Calculated properties

Q: What does HSE06 give for cubic Bi₃InS₆ (Ia3̄, No. 206)?
A: The calculated band gap is 2.01 eV.

Q: What does r²SCAN give for rhombohedral Ag₆Ti₂SnS₉ (R3, No. 146)?
A: The density is 5.19 g/cm³, the energy above competing phases is 33 meV/atom and the cohesive energy is 3.76 eV/atom.